Calculated properties

Calculations on a surface Mo atom (bonded to 10 Mo, and to Ga of the adsorbate; 0.1 Å above the adsorbate-free surface's top heavy atom; one of 3 alike) beside reacted GaCl3 (split into Ga (on Mo) and 3 × Cl (on Mo)) on adsorbate-free Mo(110) (adsorbed at a surface density of 0.89 × 10¹⁴ per cm²) with PBEsol ΔSCF on r2SCAN+rVV10 geometries (remark: its lab check passed, but had no case like this; other products may be lower) yield a Mo 3d5/2 core-level binding energy relative to EF (calibrated against one experimental peak) of 227.70 eV and a Mo 3d5/2 relative binding energy (substrate line set to zero) of -0.20 eV.